Computed values

Cd₅Se₄I₂ (space group P4̄m2) / r²SCAN / conduction-band effective mass: 0.18 mₑ
KLuZnPo₃ (space group Cmcm) / r²SCAN+rVV10 / conduction-band effective mass: 0.24 mₑ
Ag₂SrSnS₄ (space group I222) / r²SCAN / conduction-band effective mass: 0.32 mₑ
Cu2ZrS3 (space group Pmma) / r²SCAN / conduction-band effective mass: 0.51 mₑ
Li₂HfN₂ (space group P3̄m1) / r²SCAN / conduction-band effective mass: 0.74 mₑ
BaAgP (space group P63/mmc) / r²SCAN+rVV10 / conduction-band effective mass: 0.52 mₑ
ReAlSi (space group Cmcm) / r²SCAN / conduction-band effective mass: 0.47 mₑ
CaLa₂S₄ (space group I4̄2d) / r²SCAN / conduction-band effective mass: 0.83 mₑ
AgFeSe₂ (space group Pna2₁) / r²SCAN / conduction-band effective mass: 4.19 mₑ
Mn₂SnS₄ (space group Cmmm) / r²SCAN+rVV10 / conduction-band effective mass: 0.46 mₑ
In₅Se₅Br₃ (space group P3m1) / r²SCAN+rVV10 / conduction-band effective mass: 0.21 mₑ
ScOBr (space group Pmmn) / r²SCAN+D4 / conduction-band effective mass: 1.76 mₑ
HfNI (space group Pmmn) / r²SCAN / conduction-band effective mass: 0.45 mₑ
beta-Zn₂P₂O₇ / r²SCAN / conduction-band effective mass: 0.44 mₑ
MnNbO₄ (space group I4₁md) / r²SCAN+rVV10 / conduction-band effective mass: 5.11 mₑ
sulvanite Cu₃TaTe₄ / r²SCAN / conduction-band effective mass: 1.06 mₑ